DFT results

## CdNSe₃ [R3̄]
DFT-LDA results
average DOS within approximately ±0.2 eV of the Fermi level: 0.182 states/eV per atom

## ZnAuBaGe₂ [I4mm]
MACE-MPA-0 (machine-learned potential) results
G_VRH: 24.04 GPa
Young's modulus (Voigt–Reuss–Hill average): 63.26 GPa
single-crystal elastic constant C11: 82.17 GPa
single-crystal elastic constant C12: 36.11 GPa
single-crystal elastic constant C13: 47.32 GPa
single-crystal elastic constant C33: 94.22 GPa